First-principles data

[r²SCAN+U] Sr6Y3Cu8FeO22 (P2/m): net magnetization = 0.00 μ_B/atom
[r²SCAN+rVV10] Ga₂PoSe₄ (No. 87): gallium electric field gradient (Vzz) = -1.96 ×10²¹ V/m², Ga quadrupolar asymmetry parameter ηQ = 0.00, absolute value of eQV_zz/h at the gallium nucleus = 8.12 MHz, highest-frequency Ga NQR line = 4.06 MHz, polonium electric field gradient (Vzz) = -292 ×10²¹ V/m², Po quadrupolar asymmetry parameter ηQ = 0.00
[r²SCAN] Sc₂NiS (No. 63): minimum Ni–Ni interatomic distance = 2.44 Å, nearest-neighbour Sc–S distance = 2.59 Å
[r²SCAN] YPdPt₄Al₂ (No. 139): stiffness coefficient c11 = 267 GPa, stiffness coefficient c12 = 146 GPa, stiffness coefficient c13 = 136 GPa, stiffness coefficient c33 = 264 GPa, stiffness coefficient c44 = 86.0 GPa, stiffness coefficient c66 = 86.5 GPa
[r²SCAN] La₅Y₃O₁₂ (No. 24): effective mass of electrons = 0.69 mₑ
[r²SCAN+U] Mg5VO6 (C2/m): occupation n_3d per V atom = 3.6, DOS-weighted average of E − E_VBM over occupied V 3d states = -1.15 eV, occupation n_2p per O atom = 5.5, DOS-weighted average of E − E_VBM over occupied O 2p states = -4.98 eV
[r²SCAN+rVV10] Tl2MnZr2Se6 (C2/m): abs(m_spin) on Mn (SOC) = 4.38 μB
[r²SCAN] Sr2CaZn3 (P4/mmm): strontium electric field gradient (Vzz) = -0.93 ×10²¹ V/m², Sr quadrupolar asymmetry parameter ηQ = 0.00, absolute value of eQV_zz/h at the strontium nucleus = 6.84 MHz, highest-frequency Sr NQR line = 1.14 MHz, calcium electric field gradient (Vzz) = 1.10 ×10²¹ V/m², Ca quadrupolar asymmetry parameter ηQ = 0.00
[r²SCAN shifted to the HSE06 gap] Na2Al2SiS6 (Cc): refractive index along the b axis at 589 nm = 2.04, refractive index n at 589 nm for polarisation normal to (100) = 2.07, real part of the refractive index for E ∥ c at 589 nm = 2.08
[r²SCAN] Fe2Pt9In (P4/mmm): worst-axis resistivity scaling figure of merit ρ0 × λ = 21.0 ×10⁻¹⁶ Ω m²
[r²SCAN] YPd₂Bi (No. 225): reflectance at a wavelength of 450 nm = 35 %, reflectance at a wavelength of 550 nm = 52 %, reflectance at a wavelength of 633 nm = 68 %, reflectance at a wavelength of 650 nm = 69 %
[r²SCAN] YAu₂Sn (No. 225): plasma frequency = 6.78 eV, √⟨v_F²⟩ = 11.1 ×10⁵ m/s, ρ0 × λ = 12.0 ×10⁻¹⁶ Ω m²
[r²SCAN] VWMo (No. 107): V 3d projected DOS at the Fermi level (states/eV per V atom) = 0.40, W 5d projected DOS at the Fermi level (states/eV per W atom) = 0.23, Mo 4d projected DOS at the Fermi level (states/eV per Mo atom) = 0.23
[r²SCAN] monazite terbium phosphate: stiffness coefficient c11 = 268 GPa, stiffness coefficient c12 = 73.0 GPa, stiffness coefficient c13 = 95.3 GPa, stiffness coefficient c22 = 258 GPa, stiffness coefficient c23 = 93.9 GPa, stiffness coefficient c33 = 211 GPa
[r²SCAN] ZrRu₂IrB (No. 123): mean interband ε″ (800–2500 nm) = 17
[r²SCAN] Nb₂VAlB₈ (No. 191): occupation n_4d per Nb atom = 4.1, niobium 4d band centre (filled states only, Fermi level at zero) = -4.21 eV, occupation n_3d per V atom = 3.9, vanadium 3d band centre (filled states only, Fermi level at zero) = -3.40 eV, occupation n_3p per Al atom = 1.4, aluminum 3p band centre (filled states only, Fermi level at zero) = -8.76 eV